underdense amorphous InGaZnO4 of density 5.53 g/cm³, O atom (bonded to 1 In and 2 Ga at 1.84 to 2.26 Å), defect-free, quenched sample 1 / LAK on r²SCAN geometries (remark: such values missed their lab check; a learned potential made the glass) / ¹⁷O quadrupole coupling C_Q (eQV_zz/h): 4.68 MHz
tetragonal (P42/nmc) Hf0.5Zr0.5O2 with Y on 12.5% of the cation sites, Ce on 6.25% of the cation sites and compensating vacancies on 3.12% of the O sites, stress-free, one quasi-random Hf13Zr13Y4Ce2O62 cell / HSE06 on r²SCAN+rVV10 geometries (remark: not checked against measurements; the polar phase is strongly distorted; a more distorted form of the stress-free polar phase is lower; the tetragonal cell is distorted, and is tetragonal only on average; nearer to cubic than to tetragonal) / offset of the highest occupied level from that of the polar Pca2_1 phase, aligned at the anions: -0.08 eV / ΔE_C relative to the polar Pca21 phase (aligned at the anions): -0.24 eV
reaction 2/3 Ru3(CO)12(g) + Si3H8(g) → Ru2Si3(s) + 8 CO(g) + 4 H2(g) / ωB97M-V with measured sublimation enthalpies and rev-vdW-DF2's formation energy of the solid (remark: this method missed its lab check) / ΔH(298 K) of reaction: -1.01 eV
BN (F-43m), H_i migration, path: the lowest for long-range travel, charge -1 / hybrid DFT (HSE06) (remark: not checked against measurements) / lowest eigenvalue of the saddle-point elastic dipole tensor relative to the orientation-averaged ground state (positive for lattice expansion): -13.0 eV / intermediate principal component of the activation elastic dipole, saddle point minus orientation-averaged ground state (positive if it expands the crystal): -2.2 eV / maximum eigenvalue of the elastic dipole difference P_saddle − ⟨P_gs⟩, with ⟨ ⟩ the average over orientations (positive = expansive): 30.2 eV
single gas-phase pair of neutral N and S atoms, lowest electronic state found, classical scattering by the repulsive part of the potential, by centre-of-mass energy / scalar-relativistic ωB97M-V (remark: not checked against measurements) / diffusion cross section at 100 eV: 2.00 Å² / diffusion cross section at 300 eV: 1.10 Å² / diffusion cross section at 1000 eV: 0.446 Å² / diffusion cross section at 3000 eV: 0.174 Å²
diamond-cubic Ge, Ru_Ge, neutral, 1e20 defects/cm³ / r²SCAN + T-matrix and Boltzmann transport (remark: this method missed its lab check) / phonon thermal conductivity k_ph at room temperature for a Casimir length of 20 nm: 7.46 W m-1 K-1 / phonon thermal conductivity k_ph at room temperature for a Casimir length of 100 nm: 15.5 W m-1 K-1 / phonon thermal conductivity k_ph at room temperature for a Casimir length of 1000 nm: 28.5 W m-1 K-1
monoclinic ZrO2 (P21/c), vacancy on O's site, fourfold O site, charge +2, no free-carrier scattering, 1e20 defects/cm³, averaged over directions / r²SCAN + T-matrix and Boltzmann transport (remark: this method missed its lab check on dopants that give free carriers; the defect's scattering is probably a little low; the host's anharmonic force constants fit less well than usual; a lower structure may have been missed; this charge state may not be the stable one) / phonon thermal conductivity k_ph at room temperature for a Casimir length of 20 nm: 4.50 W m-1 K-1 / phonon thermal conductivity k_ph at room temperature for a Casimir length of 100 nm: 6.37 W m-1 K-1 / phonon thermal conductivity k_ph at room temperature for a Casimir length of 1000 nm: 8.28 W m-1 K-1
gas-phase dissociation ZnEt(tBu)⁺ → ZnEt + tBu⁺ / ωB97M-V//ωB97X-D3(BJ) (remark: not checked against measurements) / D(0 K): 1.50 eV
clean Cu(111) surface, reaction Ru(EtCp)2 → C14H17Ru* + H* (by C-H scission; Ru(EtCp)2 = bis(ethylcyclopentadienyl)ruthenium) at a full inhibitor layer of HCOOH (bound by HCOOH → CHO2* + ½ H2; 6.7 per nm²), 1.48 nm² cell / rev-vdW-DF2//r²SCAN+rVV10 (remark: not checked against measurements; the inhibitors move aside, over an unknown barrier) / reaction energy to the adsorbed products, relative to the separated reactants: 1.01 eV
amorphous indium gallium zinc oxide with an atomic ratio of In:Ga:Zn = 5:1:6, O atom (of a hydroxyl; neighbours In at 2.10 Å (which has 4 O), In at 2.26 Å (6 O); H at 0.979 Å; 0.98 Å from the defect) at interstitial H (charge +1; as a hydroxyl; nearest metals Zn at 2.5 Å, Zn at 2.6 Å, In at 2.6 Å, In at 2.6 Å and In at 2.8 Å) / LAK on r²SCAN geometries (remark: such values missed their lab check; a learned potential made the glass; the sign means little, as η is near 1) / ¹⁷O quadrupole coupling C_Q (eQV_zz/h): 6.34 MHz / quadrupolar asymmetry parameter η_Q: 0.99
NH3 attack on a Si(OSiH3)2(OH)-OSiH3 cluster representing SiO2 with Si–O bond rupture in aqueous medium, 3 further explicit waters, etchant at 1 mol/L, an alternative to the lowest path found, associative path / ωB97M-V/SMD//B3LYP-D4 (remark: this method missed its lab check) / overall free-energy barrier ΔG‡ (25 °C, largest climb from the reactants or any earlier minimum): 121.6 kJ/mol
wurtzite Ga0.67Sc0.33N(0001) thin-film capacitor with its top and bottom Pt(111) electrodes shorted together, 8 cation planes thick, ordered alloy with zigzag chains of the rarer cation, fcc Pt strained to fit the film, abrupt single-domain model / r²SCAN+rVV10 (remark: the same calculation in HSE06 missed its lab check) / electron injection barrier at the electrode from which the polarization points away: 2.13 eV / electron Schottky barrier height with polarization pointing toward the interface: 2.40 eV / hole barrier height for polarization directed away from the interface: 1.36 eV / Schottky barrier for holes Φ_Bp (P toward the contact): 1.09 eV
single gas-phase pair of neutral Fe and Mo atoms, lowest electronic state found, positive if the Mo end is positive / scalar-relativistic r²SCAN / dipole moment function μ(R) at R = 1.2 Å: 0.56 D / dipole moment function μ(R) at R = 1.3 Å: 0.65 D / dipole moment function μ(R) at R = 1.4 Å: 0.76 D / dipole moment function μ(R) at R = 1.5 Å: 0.86 D / dipole moment function μ(R) at R = 1.6 Å: 0.92 D / dipole moment function μ(R) at R = 1.8 Å: 1.02 D
CH2CNC* → CH2C* + CN* on Co(0001) / harmonic transition-state theory on RPBE//rev-vdW-DF2 / log10 of the rate constant of the forward reaction in s⁻¹ at 200 °C: 11.0 / log10 of the rate constant of the forward reaction in s⁻¹ at 300 °C: 11.5 / log10 of the rate constant of the forward reaction in s⁻¹ at 400 °C: 11.8 / log10(k_rev/s⁻¹) at 300 °C, per site at unit coverages: 3.6
gaseous TeH(NCO), name: hydrido(isocyanato)tellurium / binary-encounter-Bethe (BEB) theory on Hartree-Fock orbitals with an ωB97M-V threshold (remark: not checked against measurements) / total EI cross section (10 eV): 0.281 Å² / total EI cross section (12 eV): 0.786 Å² / total EI cross section (15 eV): 1.82 Å² / total EI cross section (20 eV): 3.61 Å² / total EI cross section (30 eV): 6.34 Å² / total EI cross section (50 eV): 8.52 Å²
HCl attack on a Ga(OH)2(H2O)-SbH2 cluster representing GaSb with Ga–Sb bond rupture in aqueous medium, 3 further explicit waters, etchant at 1 mol/L, its parts already together, a path on which the metal first binds the new group / ωB97M-V/SMD//B3LYP-D4 (remark: this method missed its lab check; includes the metal's uptake of water; the metal may hold too few waters) / ΔG_RC relative to isolated reactants (T = 25 °C): -33.1 kJ/mol / ΔG_TS1 relative to the sum of the isolated reactants (Ga–Cl bond making, T = 25 °C): -14.8 kJ/mol / free-energy difference at 25 °C (first intermediate, with the bond intact and a non-water entering group attached to the metal, minus separated reactants): -51.5 kJ/mol / G_rel of the 2nd TS (2 H transfers, T = 25 °C, zero at isolated reactants): 49.6 kJ/mol / ΔG of the second intermediate vs. separated reactants (bond intact, new ligand other than H2O on the metal, 25 °C): 9.2 kJ/mol / Gibbs energy of the third transition state relative to the separated reactants (Ga-O forms and Ga-Sb breaks, 25 °C): 16.1 kJ/mol
interstitial H in amorphous In-Ga-Zn-O with an In:Ga:Zn atomic ratio of 2:1:1, mean over 4 sites with 1 In around the site / hybrid DFT (HSE06) (remark: a learned potential made the glass; probably too shallow; leaves out levels buried in the valence band) / occupied KS level of H measured from the conduction-band minimum, q = -1: -1.97 eV
thermal atomic layer deposition of Rh on Rh(211) using Rh(CH2CHCH2)(CO)2, O3 and H2, pulsed in that order, doses: 10 Pa for 2 s then 100 Pa for 10 s then 100 Pa for 10 s, with 5 s purges / a mean-field microkinetic model on RPBE//rev-vdW-DF2 (worse than guessing on published processes) (remark: this model missed its lab check; every site acts as a step edge in the model; the precursor already loosens a ligand as it lands; the model has no sink for the precursor's carbon, so any that stays limits growth; self-limited growth; the outcome rests on a by-product's vapour pressure, which is very unsure) / net Rh growth per cycle at 400 °C: 3.7 atoms/nm²
SiCl2 adsorbed on RhSi(011) (MnP type, b < a < c setting) with Si termination / rev-vdW-DF2 (remark: this method missed its lab check) / energy of adsorption (negative = exothermic): -2.71 eV / formation energy referenced to gas-phase HCl, SiH4 and H2: -2.91 eV
SiH3CH3(a) → CH3(a) + SiH3(a) at the Si-terminated MoSi2(112) surface, tetragonal polymorph / harmonic transition-state theory on RPBE//rev-vdW-DF2 (remark: the surface itself rearranges; the reactant is unbound in this method, so this means little) / log10 of the rate constant of the forward reaction in s⁻¹ at 200 °C: -4.3 / log10 of the rate constant of the forward reaction in s⁻¹ at 300 °C: -1.6 / log10 of the rate constant of the forward reaction in s⁻¹ at 400 °C: 0.3
diamond cubic Si, nearest-neighbor As_Si–C_Si pair, net spin 1 μB at charge 0 and 0 μB at charge -1 / HISS (remark: the pair isn't bound at some charges) / ΔQ (0/-1): 1.09 amu^½ Å / largest atomic displacement between the 0 and -1 charge states: 0.13 angstrom
polar dissociation of an isolated PO2F molecule to PO2⁺ and F⁻ by electron impact / ωB97M-V//ωB97X-D3(BJ) (remark: not checked against measurements) / thermodynamic threshold (T = 0 K): 12.62 eV
a shorted capacitor of wurtzite Al0.67Sc0.33N (0001) between SrO-ended SrMoO3(001) electrodes, 8 cation planes thick, ordered alloy with zigzag chains of the rarer cation, cubic perovskite SrMoO3 strained to fit the film, abrupt single-domain model / PBEsol with a finer k-mesh on r²SCAN+rVV10 geometries (remark: the same calculation in r2SCAN+rVV10 missed its lab check; an electrode reconstructed; sensitive to spin; carriers spilled into the film in r2SCAN+rVV10, so barriers and fields reflect a pinned band edge, not the interface; includes any change in the interface's bonding) / change in electron barrier height on polarisation reversal (pointing away from the electrode minus towards it): 2.37 eV
gas-phase reaction Al(C2H5)2(CH3O) → Al(C2H5)(CH3O)(CH2) + CH3 / a collision-limit estimate on r²SCAN-D4//PBE0-D3(BJ) with Lindemann falloff (remark: not checked against measurements) / decadic logarithm of the maximum rate coefficient in s⁻¹ at 300 °C in 100 Pa of N2: -9.4
ZrO2 (Pca2₁) doped with Ti at 6.25% of the cation sublattice, (111) film at -2% biaxial strain, one quasi-random Zr30Ti2O64 cell / HSE06 on r²SCAN+rVV10 geometries (remark: not checked against measurements) / theoretical electronic band gap (counting any defect levels): 4.75 eV
(-111) surface of monoclinic HfO2, bare at first, after ligand exchange of 0.8 O per nm² at a ratio of 2 F per O, 1.31 nm² cell / r²SCAN+rVV10 (remark: from a provisional projection) / pre-modification mean ICOHP of the back bonds to O that survive, at surface Hf that becomes bonded to 1 added F: -4.35 eV / mean ICOHP of the intact Hf–O back bonds after modification, for surface Hf bonded to 1 added F: -4.48 eV
non-crystalline In-Zn oxide of metal composition In:Zn = 1:3, O atom (bonded to 3 Zn; 2.87 Å from the defect) at an O vacancy (charge +2; the missing O was bonded to 4 Zn; nearest metals Zn at 2.4 Å, Zn at 2.5 Å, Zn at 2.6 Å, Zn at 2.6 Å and Zn at 3.3 Å) / DFT (r2SCAN) (remark: such values missed their lab check; a learned potential made the glass; includes a lasting rearrangement of the glass) / ¹⁷O quadrupole coupling C_Q (eQV_zz/h): 4.27 MHz / quadrupolar asymmetry parameter η_Q: 0.79
the aqueous cleavage of the Hf-O bond of Hf(OH)3-OY(OH)2(H2O) (a cluster model of doped or mixed HfO2) by HF, 3 further explicit waters, etchant at 1 mol/L, a path on which the metal first binds the new group / LC-ωPBE-D3(BJ)/SMD//B3LYP-D4 (remark: this method missed its lab check; includes the metal's uptake of water; the metal may hold too few waters; forms with a further bridge, which can be much lower, were left out) / ΔG_RC relative to isolated reactants (T = 25 °C): -107.9 kJ/mol / ΔG_TS1 relative to the sum of the isolated reactants (Hf–F bond making, T = 25 °C): -85.2 kJ/mol / relative free energy of the pre-cleavage intermediate carrying a new non-aqua ligand on the metal (25 °C, sum of isolated reactants set to zero): -153.7 kJ/mol / Gibbs energy at 25 °C of the second transition state, where the hafnium–oxygen bond breaks, referenced to infinitely separated reactants: -90.8 kJ/mol / product-complex free energy at 25 °C, referenced to the free reactants: -117.5 kJ/mol
2H-MoS2 (P63/mmc), Gd_Mo / DD-RSH-CAM (remark: a charge may not be stable; this method missed its lab check; 4f levels left out) / charge-state transition level (−2/−3) referenced to the VBM: 1.43 eV / charge-state transition level (−2/−3) under the CBM: 0.04 eV
organosilicate glass (SiCOH) with one methyl group to three Si (modelled as Si30C10O55H30), one He atom / transition-state theory on rev-vdW-DF2 on r²SCAN+rVV10 geometries (remark: not checked against measurements; the glass is a bond-switching model; uncertain by an order of magnitude or more; a real film may be far more permeable; in some cells the top is approximate, as no saddle converged, or what the saddle joins is unconfirmed) / lg P at 25 °C (permeability P in mol/(m·s·Pa), dilute permeant, median over 5 cells): -15.3 / lg P at 200 °C (permeability P in mol/(m·s·Pa), dilute permeant, median over 5 cells): -14.3 / lg P at 400 °C (permeability P in mol/(m·s·Pa), dilute permeant, median over 5 cells): -13.8
the second intermediate in the aqueous cleavage of the B-O bond of B(OH)2-OSi(OH)3 (a cluster model of borosilicate glass) by HF, 3 further explicit waters, etchant at 1 mol/L, associative path; at this point: adduct / B3LYP-D4/C-PCM / B–O distance to the leaving group: 1.572 angstrom / interatomic distance between B and F in the new bond: 1.416 angstrom / entering group–reaction centre–leaving group bond angle: 104 °
bare TiN(100), WF6 adsorbed on a full inhibitor layer of acetylacetone (enol) (bound by Hacac → C5H7O2* + ½ H2; 3.4 per nm²), less one molecule per cell,, 1.78 nm² cell / transition-state theory on r²SCAN+rVV10 (remark: not checked against measurements; it binds more strongly between the inhibitors; its electronic state is in doubt; the adsorbed precursor is ionized, so this holds only at about one per cell; with estimated vibrations) / Arrhenius desorption activation energy of the intact molecule at 400 °C: 1.12 eV / log10 of the pre-exponential factor for molecular desorption in s⁻¹ at 400 °C: 15.5 / log10(k_des/s⁻¹) for molecular desorption at 250 °C: 4.7 / log10(k_des/s⁻¹) for molecular desorption at 400 °C: 7.1 / log10(k_des/s⁻¹) for molecular desorption at 550 °C: 8.6